First-principles data

r2SCAN+rVV10 run on Ge(111), with one H on each top Ge atom, etch step (*Ge)3GeH + N2O(g) → (*Ge)2GeH-O-*Ge + N2(g) (N2O inserting O into the Ge-Ge back bond), 1.25 nm² cell finished: Ge-O distance at the transition state (a bond that the reaction forms, shorter of two) = 2.20 Å, Ge-O distance at the transition state (a bond that the reaction forms, longer of two) = 2.35 Å, Ge-Ge distance at the transition state (a bond that the reaction breaks) = 2.61 Å, O-N distance at the transition state (a bond that the reaction breaks) = 1.47 Å, lower bound on the transition state's imaginary frequency = 811 cm-1